Simulation summary

glassy InGaZnO$_{4}$, Ga atom (bonded to 5 O; to 6 O without the defect; 2.49 Å from the defect) at an O vacancy holding one H (charge -1; as H on metal; the missing O was bonded to 1 In and 3 Ga; nearest metals Ga at 2.0 Å, Ga at 2.2 Å, Ga at 2.5 Å, In at 2.5 Å and In at 2.9 Å) | LAK on r2SCAN geometries (remark: such values missed their lab check; a learned potential made the glass; metals trap two of the electrons, and in HSE06 such forms are almost never as stable as charge +1) | quadrupole coupling C_Q of ⁷¹Ga: 18.5 MHz